formula, symmetry, theory, result
rhombohedral ZnAlSbTe, R3m, HSEsol, computed direct band gap 1.99 eV; computed band gap with SOC 1.74 eV; density ρ 5.00 g/cm³; energy above the lowest-energy combination of other phases 10 meV per atom
trigonal Ba₅Ta₄O₁₅, P-3m1, HSE, computed direct band gap 4.54 eV
trigonal YSc₂N₃, P-3m1, HSE, computed direct band gap 1.76 eV; density ρ 4.94 g/cm³; energy above the lowest-energy combination of other phases 54 meV per atom
orthorhombic BiCuTe₂, Pnma, HSE, computed direct band gap 1.09 eV
orthorhombic K₂CuSb, Cmcm, HSEsol, computed direct band gap 1.93 eV; computed band gap with SOC 1.70 eV; density ρ 3.44 g/cm³; energy above the lowest-energy combination of other phases -18 meV per atom
monoclinic Ag₂CdSiSe₃S, Cm, HSE, computed direct band gap 1.65 eV
rhombohedral SrV₄S₈, R3m, HSE, computed direct band gap 0.78 eV
SrCd3O4, Cmmm, r2SCAN0, computed direct band gap 2.56 eV; density ρ 7.43 g/cm³; energy above the lowest-energy combination of other phases 24 meV per atom